First-principles data

formula, space group, theory, mean atomic volume [Å³/atom]
ordered GaSb0.75P0.25, #215, DFT-PBE, 28
Sn3Ge, P-4m2, r²SCAN+rVV10, 32
InGaAl2N4, #82, PET-OMat-S (machine-learned potential), 12
CuCdHf2O6, R3, DFT-PBEsol, 12